{"formula": "ZnWSe4", "sg": "Pnc2", "xc": "PET-OMat-S (machine-learned potential)", "formation enthalpy [eV/atom]": -0.18}
{"formula": "Au4Ag", "sg": "C2/m", "xc": "rMS-RPBEl", "remark": "doubtful: it includes the strain energy of another functional's geometry", "formation enthalpy [eV/atom]": -0.04}
{"formula": "ordered Ta0.5Nb0.5S2", "sg": "I41md", "xc": "HSE06 hybrid DFT", "formation enthalpy [eV/atom]": -0.98}
{"formula": "W2B3", "sg": "Imm2", "xc": "N12", "remark": "doubtful: it includes the strain energy of another functional's geometry", "formation enthalpy [eV/atom]": -0.42}
{"formula": "Ca2Pd2Ga", "sg": "C2/c", "xc": "DFT (PBEsol)", "formation enthalpy [eV/atom]": -0.76}
{"formula": "Ti2NbSi2", "sg": "P4/mbm", "xc": "mBEEF", "formation enthalpy [eV/atom]": -0.72}
{"formula": "In3Ga2AlN3As3", "sg": "Cm", "xc": "DFT (PBEsol)", "formation enthalpy [eV/atom]": -0.15}
{"formula": "Bi2AlGaO6", "sg": "Pcc2", "xc": "SevenNet-0 (machine-learned potential)", "formation enthalpy [eV/atom]": -1.86}
{"formula": "NdIr2Ge2", "sg": "P4/nmm", "xc": "PET-OMat-S (machine-learned potential)", "formation enthalpy [eV/atom]": -0.77}
{"formula": "SrCu2Sn", "sg": "R-3m", "xc": "r2SCAN meta-GGA", "formation enthalpy [eV/atom]": -0.29}
{"formula": "TaNbW2Co12", "sg": "Fmm2", "xc": "DFT (PBEsol)", "formation enthalpy [eV/atom]": -0.15}
{"formula": "MgScZr", "sg": "P4/nmm", "xc": "r2SCAN meta-GGA", "formation enthalpy [eV/atom]": -0.04}